DFT results

According to transition-state theory on HSE06-D3(BJ)//r²SCAN+rVV10 with a ωB97M-V cluster correction, the reaction O-SiCl3* + H2O2 → O-SiCl2(OOH)* + HCl (co-reactant's ligand exchange; following O-H* + SiCl4 → O-SiCl3* + HCl; the grafted Si is bonded to one O of the surface) on α-cristobalite SiO2(101) with 4.9 single silanols per nm² (1.63 nm² cell) (remark: r2SCAN+rVV10 missed its lab check on barriers) has a lg(k/s⁻¹) for passage over the barrier from the adsorbed state at 300 °C of 2.5 and a lg(k/s⁻¹) for passage over the barrier from the adsorbed state at 400 °C of 3.7.